Calculated properties

orthorhombic NaAgF4 [Cmc2_1, no. 36] by r2SCAN+rVV10 => density ρ 4.31 g/cm³, decomposition energy (negative if stable) 62 meV atom⁻¹, cohesive energy 3.15 eV per atom; vs experiment: NaAgF4 (KBrF4 type, I4/mcm): density 4.23 g/cm³ (powder, X-ray density)
tetragonal InZr2N2 [P4/nmm, no. 129] by DFT (r2SCAN) => B0 128 GPa
Sc31As10S30 [P-1] by r2SCAN+rVV10 => cell volume per atom 20.8 Å³ per atom
rhombohedral Li2Mo3Te4 [R3, no. 146] by hybrid DFT (HSE06) => theoretical Eg (direct) 1.61 eV, theoretical band gap with SOC 1.51 eV
triclinic Bi6Cu5O12 [P-1, no. 2] by r2SCAN+U+rVV10 => density ρ 8.27 g/cm³, decomposition energy (negative if stable) 53 meV atom⁻¹
monoclinic Li2BeGaAlS5 [C2, no. 5] by r2SCAN+rVV10 => net magnetization 0.00 μ_B/atom
triclinic GdIn17As6Se36 [P1, no. 1] by r2SCAN+rVV10 => formation energy from the elements -0.57 eV per atom
tetragonal Co3NiPt5 [I4mm, no. 107], (109) slab by DFT (r2SCAN) => surface energy 1.78 J/m²